First-principles data

compound & symmetry & system & method & remark & formation enthalpy [eV per atom] \\
\hline
AlHgPSe & R3m & - & PBEsol & - & -0.37 \\
Li2InAlSe4 & I-4 & - & vdW-DF3-opt2 & - & -0.99 \\
TiW3 & P4/nmm & - & PET-MAD-S 1.6 (machine-learned potential) & - & -0.04 \\
Cu4Sn2Ti3 & P-62m & - & r²SCAN+SOC & - & -0.14 \\
IrNi7 & Fm-3m & - & PET-OMat-S (machine-learned potential) & - & 0.02 \\
PtS4Sn & P3m1 & superlattice with 1/1 periodicity & LDA & doubtful: it includes the strain energy of another functional's geometry & -0.51 \\
GeTiV & I4/mmm & - & WC & doubtful: it includes the strain energy of another functional's geometry & -0.62 \\
BHg2 & P-3m1 & - & PBEsol+D3 & doubtful: it includes the strain energy of another functional's geometry & 0.37 \\
BiSb3Se6 & Pm & - & SCAN+rVV10 & - & -0.26 \\
BaGa4La & P6/mmm & - & HSE06 & - & -0.67 \\
BiCuSr & I41md & - & mBEEF & doubtful: it includes the strain energy of another functional's geometry & -0.59 \\
TiAuCl6 & P-1 & - & r2SCAN & doubtful: it includes the strain energy of another functional's geometry & -1.20 \\
La2AlIn3Te6 & Cm & - & PBEsol & - & -0.70 \\
Al2CoYZn & I4mm & - & PBEsol & - & -0.41 \\
Br3Cl2In3Tl2 & Cm & - & PET-MAD-S 1.6 (machine-learned potential) & - & -0.96 \\
MgZn4HgSe4Te2 & Cm & - & r2SCAN & - & -0.75 \\